crystal  symmetry  system  method  remark  result
CaAg2Ge2  #139  -  PBEsol  -  N(E) within ~0.2 eV of EF 0.290 states/eV per atom
Ba6Mg2In  #69  -  BLYP  -  N(E) within ~0.2 eV of EF 0.835 states/eV per atom
RuIrO4(100) slab  #109  9.5 Å film  HSE06  -  N(E) within ~0.2 eV of EF 0.285 states/eV per atom
ZrTa4C5(110) slab  #139  9.0 Å film  optPBE-vdW  -  N(E) within ~0.2 eV of EF 0.273 states/eV per atom
HfTe2Cl2  C2/m  -  r2SCAN  -  N(E) within ~0.2 eV of EF 0.191 states/eV per atom
BaCuSn2(001) slab  #63  9.2 Å film  PBEsol  -  N(E) within ~0.2 eV of EF 0.566 states/eV per atom
HfNbPd  -  (100)-oriented film, about 8 Å thick (on the ordered crystal's own axes), with Ag for the outermost Pd  HSE06  -  N(E) within ~0.2 eV of EF 0.550 states/eV per atom
HfRuPtSi2  I-4m2  -  r2SCAN+rVV10+SOC  -  N(E) within ~0.2 eV of EF 0.336 states/eV per atom
In2Te  -  (110) film, about 12 Å thick  rMS-RPBEl  -  N(E) within ~0.2 eV of EF 0.343 states/eV per atom
Cr2Pt6B(111) slab  #225  4.6 Å film  PBEsol  doubtful  N(E) within ~0.2 eV of EF 1.141 states/eV per atom
Ni2AuZn  -  (100)-oriented film, about 8 Å thick (on the ordered crystal's own axes)  HSE06  doubtful: the cells may be in different spin or electronic states, so their differences needn't come from the stated change  N(E) within ~0.2 eV of EF 0.505 states/eV per atom
Sr2CuGa  R3m  (11-20) surface, 4.3 Å film  WC  -  N(E) within ~0.2 eV of EF 1.011 states/eV per atom
MnSi2(001) slab  #139  14.6 Å film  r2SCAN  -  N(E) within ~0.2 eV of EF 0.362 states/eV per atom; spin polarization ratio near the Fermi energy -26.95 %; maximum spin magnetic moment on a single atom 2.386 Bohr magnetons
Mg4La3  #139  -  r2SCAN  -  N(E) within ~0.2 eV of EF 0.914 states/eV per atom
NiAuIn2  -  (11-20)-oriented film, about 8 Å thick  PBEsol  -  N(E) within ~0.2 eV of EF 0.445 states/eV per atom
AlCu  P21/m  -  HSE06  -  N(E) within ~0.2 eV of EF 0.217 states/eV per atom; Fermi-surface average of vF 11.69 10⁵ m/s
Nb8Fe  #69  -  PBEsol+SOC  -  N(E) within ~0.2 eV of EF 0.985 states/eV per atom
Ta2VFe  Fm-3m  (110) surface, 6.5 Å film  HSE06  -  N(E) within ~0.2 eV of EF 0.555 states/eV per atom
Mg5Zn4  I4/mmm  (100) surface, 8.7 Å film  PBEsol  doubtful  N(E) within ~0.2 eV of EF 0.480 states/eV per atom
Si4C(11-20) slab  #166  7.0 Å film  vdW-DF3-opt2  doubtful  N(E) within ~0.2 eV of EF 0.365 states/eV per atom
Ca2Mn2P2N(010) slab  #12  5.5 Å film  r2SCAN  -  N(E) within ~0.2 eV of EF 0.382 states/eV per atom; spin polarization ratio near the Fermi energy -13.38 %; maximum spin magnetic moment on a single atom 2.664 Bohr magnetons
CaInN(110) slab  #129  10.2 Å film  HSE06  doubtful  N(E) within ~0.2 eV of EF 0.122 states/eV per atom
Ag3CuAl3  I4mm  (110) surface, 10.5 Å film  HISS  -  N(E) within ~0.2 eV of EF 0.193 states/eV per atom
Pd2AsTe  P21/c  (010) surface, 9.7 Å film  HSE06  -  N(E) within ~0.2 eV of EF 0.403 states/eV per atom
WTi2VC4  -  (11-20)-oriented film, about 8 Å thick, with Nb for the outermost Ti  LDA  -  N(E) within ~0.2 eV of EF 0.510 states/eV per atom
WPt2(001) slab  #63  9.0 Å film  HSE03  -  N(E) within ~0.2 eV of EF 0.466 states/eV per atom
PtAg2Cu3(110) slab  #47  6.6 Å film  PBEsol  -  N(E) within ~0.2 eV of EF 0.343 states/eV per atom
PtSn2(010) slab  #14  13.1 Å film  PBEsol  -  N(E) within ~0.2 eV of EF 0.411 states/eV per atom
CoNi3(100) slab  #44  4.9 Å film  PBEsol  -  N(E) within ~0.2 eV of EF 1.661 states/eV per atom; spin polarization ratio near the Fermi energy -79.35 %; maximum spin magnetic moment on a single atom 1.991 Bohr magnetons
VWSn(101) slab  #139  12.5 Å film  r2SCAN+SOC  -  N(E) within ~0.2 eV of EF 0.847 states/eV per atom
Y6AlTe2(10-10) slab  #189  21.3 Å film  HISS  -  N(E) within ~0.2 eV of EF 0.734 states/eV per atom
BaIrGa2  P63/mmc  (10-10) surface, 11.1 Å film  SG4  -  N(E) within ~0.2 eV of EF 0.795 states/eV per atom